DFT results

* hydroxylated monoclinic HfO₂(001) surface (7.6 bridging OH/nm²), C atom (in C5H7O2; bonded to 3 H and C; one of 2 alike) of reacted acetylacetone (enol) (split into C5H7O2 (on Hf) and H (on O)), 0.95 nm⁻² coverage: r2SCAN ΔSCF on r2SCAN+rVV10 geometries (remark: not checked against measurements; other products may be lower) core-level C 1s binding-energy shift relative to C bonded to 3 H and C in gaseous Hacac, a mean over 2 such atoms -1.18 eV, initial-state part of the C 1s shift (relative to C bonded to 3 H and C in gaseous Hacac, a mean over 2 such atoms) 0.01 eV, final-state (screening) part of the C 1s shift (relative to C bonded to 3 H and C in gaseous Hacac, a mean over 2 such atoms) -1.19 eV
* OH-terminated amorphous SiO₂ (4.1 OH nm⁻²), C atom (in C2H5OSi; bonded to 2 H, O and C) of the adsorbed product of the step O-H* + (O)2Si(OEt)2* → (O)3Si(OEt)* + EtOH (earlier: Si(OEt)4 binds at O-H and loses OEt as EtOH, then the grafted group loses OEt as EtOH to another O-H), 0.69 nm⁻² coverage: HSE06 ΔSCF on r2SCAN+rVV10 geometries (remark: not checked against measurements; one small patch, and a learned potential made the glass; the surface is metastable, as it has a lower form; the product may have lower forms) C 1s binding energy shift relative to the C bonded to 2 H, O and C in Si(OEt)4 vapor 0.02 eV